1. MnZn3Te4 (P-42m, tetragonal), under biaxial strain of -0.8% in the (110) plane: r2SCAN+rVV10 net magnetization 0.00 μB/atom
2. Hf2FeCoAl8 (I4/mmm): r2SCAN lowest q = 0 optical phonon frequency ν_opt (minus sign if imaginary) 114.8 1/cm
3. aluminum tantalate (AlTaO4) (P2/c, monoclinic): PET-OMAD-S (machine-learned potential) (remark: without LO-TO splitting) top zone-centre optical mode 840 1/cm
4. K5H4Cl (Immm, orthorhombic): r2SCAN (remark: doubtful) hole effective mass (harmonic mean over directions) 2.487 m_0
5. alpha-VIr: r2SCAN (remark: without LO-TO splitting) top zone-centre optical mode 350 1/cm
6. ScCd2 (P6/mmm): LDA (remark: without LO-TO splitting) top zone-centre optical mode 177 1/cm
7. ordered Cs0.5K0.5H (R3m, rhombohedral): WC hole effective mass (harmonic mean over directions) 0.834 m_0
8. NaCuC2 (P4/mmm), +1% biaxial strain in the (110) plane: PBEsol (remark: without LO-TO splitting) top zone-centre optical mode 1935 1/cm
9. YLuVAsO8 (I-4m2, tetragonal): r2SCAN+D3(BJ)-ATM volume per atom 12.9 Å^3/atom
10. Hf2Mn3Ga (R-3m): LDA electronic density of states near the Fermi level (within about 0.2 eV) 1.003 states/eV per atom
11. Sc4HfAg (P4/mmm, tetragonal): HSE06 electronic density of states near the Fermi level (within about 0.2 eV) 0.864 states/eV per atom
12. TaW2Ru2 (I4/mmm, tetragonal): BEEF-vdW electronic density of states near the Fermi level (within about 0.2 eV) 1.160 states/eV per atom
13. Au2GeO3 (Cc, monoclinic): r2SCAN (remark: without LO-TO splitting) top zone-centre optical mode 845 1/cm
14. ordered MgAl1.5In0.5O4 (Cm, monoclinic): r2SCAN (remark: doubtful) hole effective mass (harmonic mean over directions) 1.800 m_0
15. ordered LiGaS1.5Se0.5 (C2, monoclinic): DD-r2SCANH computed VBM–CBM gap 4.66 eV
16. NiAu4Ag (P4/mmm, tetragonal): r2SCAN+rVV10 volume per atom 16.0 Å^3/atom